First-principles data

When Br substituting for Se (site 1 of 6) in Cd2Zn2Se3Te (Cm) (1 in 12) is calculated with DFT-HSE06, the theoretical largest gap near E$_F$ is 1.404 eV and the theoretical gap between the highest occupied and lowest unoccupied levels is 0.000 eV.

When the neutral C vacancy ($\mathrm{V_{C}}$) in SnSi$_3$CGe$_3$ (Pmm2) (32-atom simulation cell) is calculated with HISS, the density of states within about 0.4 eV of the Fermi energy is 0.148 states/eV per atom.

We ran DFT-PBEsol on AgCu$_9$ (P4/mmm) and found that its ΔH$_f$ is 0.04 eV per atom.

We ran DFT (LDA) on a neutral Al vacancy in GaAl6BN8 (F-43m) (32-atom cell) and found that its theoretical largest gap near E$_F$ is 2.561 eV and its theoretical gap between the highest occupied and lowest unoccupied levels is 0.000 eV.

We ran PET-OMat-S (machine-learned potential) on Pd5Sn (C2/m) (remark: without LO-TO splitting) and found that its top zone-centre optical mode is 198 1/cm.

We ran DFT-HSE06 on the (110) surface of ScNbO4 (C2/c) (9.0 Å film) and found that its mean NN distance is 1.914 angstrom, its z$_{max}$ − z$_{min}$ of the slab's atomic positions is 8.283 angstrom and its shortest interatomic distance is 1.818 angstrom.

When Ir2AuZn3 (P4/mmm) is calculated with optB86b-vdW, the density of states within about 0.4 eV of the Fermi energy is 0.358 states/eV per atom.

When a CaBiO$_2$I(110) slab (Cmcm) (20.9 Å slab) is calculated with DFT-r2SCAN, the electron affinity χ is 2.16 eV.

We ran r²SCAN+D3(BJ) on YAu$_2$Al$_2$ (I4/mmm) and found that its ΔH$_f$ is -0.77 eV per atom.

When Y3Rh2Ag (P4/mmm) is calculated with MVS, the theoretical energy band gap is 0.00 eV.

We ran MACE-MPA-0+D3(BJ) (machine-learned potential) on a Si-on-Ga substitution ($\mathrm{Si_{Ga}}$) in ScInGa$_2$N$_4$ (C2/m) (1 of 8 replaced) and found that its substitutional energy is -0.47 eV.

When an AgBS$_2$(100) slab (P2$_1$) (13.0 Å slab) is calculated with DFT-PBEsol, the γ$_{surf}$ is 0.14 J/m^2.